According to MACE-MPA-0 (machine-learned potential), BiSb₃Se₂Te₄ (space group No. 8) has a polycrystalline shear modulus in the Voigt-Reuss-Hill approximation of 10.01 GPa, a Hill-averaged Young's modulus of 25.31 GPa, a VRH Poisson's ratio of 0.264, a polycrystalline longitudinal sound velocity of 2.251 km s⁻¹, a polycrystalline shear wave velocity of 1.274 km s⁻¹ and a θD from the mean sound velocity of 130.9 K.
At the PET-OMat-S (machine-learned potential) level, palladium bismuth antimonide (PdBiSb) (space group No. 2) shows a polycrystalline shear modulus in the Voigt-Reuss-Hill approximation of 15.38 GPa, a Hill-averaged Young's modulus of 42.22 GPa, a VRH Poisson's ratio of 0.373, a polycrystalline longitudinal sound velocity of 2.793 km s⁻¹, a polycrystalline shear wave velocity of 1.258 km s⁻¹ and a θD from the mean sound velocity of 144.7 K.
At the GFN1-xTB (tight binding) level, Si₃Sn₂Ge (space group No. 8) shows a polycrystalline shear modulus in the Voigt-Reuss-Hill approximation of 29.58 GPa, a Hill-averaged Young's modulus of 78.28 GPa, a maximum zone-centre phonon frequency ω_max of the modelled cell of 476.6 cm-1, a mixing energy relative to SiGe and SiSn in the Cm structure of -93.83 meV atom⁻¹, a VRH Poisson's ratio of 0.323 and a Vickers hardness (empirical model) of 4.467 GPa.
According to PET-OMAD-S+D3(BJ) (machine-learned potential), molybdenum tungsten oxide (Mo₃WO₈) (space group No. 187) has a polycrystalline shear modulus in the Voigt-Reuss-Hill approximation of 57.31 GPa, a Hill-averaged Young's modulus of 144.4 GPa and a maximum zone-centre phonon frequency ω_max of the modelled cell of 720.2 cm-1.